Calculated properties

MACE-MPA-0 (machine-learned potential) gives orthorhombic Zn2HgS2Te (Imm2) (remark: without LO-TO splitting) an ω_max(Γ) of 271 cm^-1. HSEsol+SOC predicts that tetragonal Ru-Pt-Ni-Al compound Ru3PtNiAl5 (P4mm) (+1.5% shear strain between [001] and [100]) has a calculated Eg of 0.00 eV. HSE06@PBE gives orthorhombic zinc tin oxide (ZnSnO2) (Pmmn) a calculated Eg^dir of 2.133 eV. HSE06 gives cubic Ag-Pd-Zn compound AgPd2Zn (Fm-3m) (started as I4/mmm) a density of states within about 0.2 eV of the Fermi energy of 0.135 states/eV per atom, a G_Hill of 31.07 GPa, a VRH-averaged elastic modulus E of 86.54 GPa, an elastic constant C11 of 149.5 GPa, an elastic constant C12 of 126.4 GPa and an elastic constant C44 of 58.62 GPa. PBEsol predicts that La2ZnSi (P4/mmm) has a frequency of the lowest Γ-point optical mode (negative values denote imaginary frequencies) of -98.19 cm^-1. LDA gives triclinic mercury indium bromide (HgInBr4) (P-1) (on the lattice of HgGaBr4) a reciprocal of the direction-averaged inverse hole effective mass of 1.157 m0. HSE12 gives hexagonal PtMo2Se2Te4 (P-6m2) a density of states within about 0.2 eV of the Fermi energy of 0.205 states/eV per atom. r2SCAN predicts that trigonal titanium tin tantalum telluride (TiSnTaTe6) (P3m1) has a density of states within about 0.2 eV of the Fermi energy of 0.524 states/eV per atom. WC gives orthorhombic Al-Ga compound AlGa (Cmcm) an E_f of 0.12 eV per atom. GW (G0W0@r²SCAN) gives triclinic C18H10S4 (P-1) a calculated Eg^dir of 2.334 eV. rev-vdW-DF2 predicts that rhombohedral WPo3Se8 (R-3m) has a volume per atom of 28.6 Å3/atom. PBEsol predicts that Rb2CdGeSe4 (I-4) (I-4 order with 33% unlike pairs) (remark: doubtful: it relaxed to a cell whose proportions differ from the given one's by over 8%) has an energy per atom referenced to the I-4-ordered phase with 100% unlike pairs of 90.81 meV atom⁻¹. TASK predicts that orthorhombic Pb2CdS2Se (Imm2) has a reciprocal of the direction-averaged inverse hole effective mass of 0.303 m0. vdW-DF-C09 predicts that monoclinic FeOI (P2/c) has a total magnetic moment per atom of 0.00 Bohr magnetons per atom. TASK predicts that rhombohedral Al7Sb5As2 (R3m) (-1% biaxial strain in the (0001) plane) has a CBM effective mass of 0.36 m0. B1WC predicts that orthorhombic SnSiN2 (Ima2) (at 5 GPa) has a calculated Eg of 1.13 eV. r2SCAN predicts that orthorhombic Ru-Ni-Cu-Al compound Ru4NiCu3Al8 (Amm2) (+0.5% biaxial strain in the (010) plane) has a lattice parameter a of 3.017 Å, a b-axis lattice constant of 5.820 Å, a unit-cell parameter c of 23.80 Å, a density ρ of 6.910 g/cm³, a mean distance to the closest neighbouring atom of 2.542 Å and a shortest Ru nearest-neighbour distance of 2.518 Å. HSE06 predicts that monoclinic Sn2SiSe3S (Cm) (Cm order with 33% unlike pairs) has an energy per atom referenced to the Cm-ordered phase with 56% unlike pairs of -1.268 meV atom⁻¹. HISS gives orthorhombic Nb-Ru-Al compound NbRu4Al3 (Cmmm) (+1.6% biaxial strain in the (100) plane) a density of states within about 0.2 eV of the Fermi energy of 0.223 states/eV per atom. HSE06 predicts that cubic PbTiO3 has a calculated Eg of 2.52 eV. DD-PBE0 gives triclinic C7H7BrO4 (P-1) a calculated Eg^dir of 5.472 eV. EAM (force field) predicts that monoclinic Fe-Pd-Cu-Ag compound Fe2Pd6CuAg (Cm) has a volume per atom of 14.1 Å3/atom. PBEsol predicts that tetragonal Ta-Cu compound Ta2Cu3 (P4/nmm) has a reflectance at 589 nm of 52.91 %, a 589 nm refractive index of 2.446, a k at 589 nm of 2.984, a 193 nm refractive index of 1.428 and a k at 193 nm of 2.242. MACE-MPA-0 (machine-learned potential) gives In2Al2PAs3 (Cmm2) (+3% biaxial strain in the (001) plane, other dimensions held) an E_strain of 19.58 meV atom⁻¹ and a mean in-plane stress (negative in compression) of 3.847 GPa. mBJ gives orthorhombic Hg2Cd3S3Se2 (Imm2) a reciprocal of the direction-averaged inverse hole effective mass of 0.423 m0. PBEsol+DMFT gives Pb2NbIrO6 (Fm-3m) (on the lattice of Ba2NbIrO6) a largest screened d-shell local moment in the paramagnetic phase of 0.068 Bohr magnetons and a maximum instantaneous local moment of a d shell of 1.415 Bohr magnetons. r2SCAN predicts that Au2InAlSSe3 (P1) has a median energy of optical transitions of 5.083 eV. LDA gives rhombohedral tantalum gold carbide (Ta2Au2C) (R-3m) a volume per atom of 14.8 Å3/atom. HSE06+D3 gives C2HgN2Se2 (P21/c) (-2% uniaxial strain along [010]) a calculated Eg of 3.23 eV. HSE06 gives monoclinic RbKCu4Cl4I2 (Pm) (remark: doubtful) a reciprocal of the direction-averaged inverse hole effective mass of 2.528 m0. revTPSS predicts that tetragonal vanadium molybdenum carbide (V3MoC4) (I4/mmm) (remark: doubtful: it includes the strain energy of another functional's geometry) has an E_f of -0.42 eV per atom. r2SCAN gives triclinic Rb2Sb2TeSe3 (P1) an E_f of -0.76 eV per atom.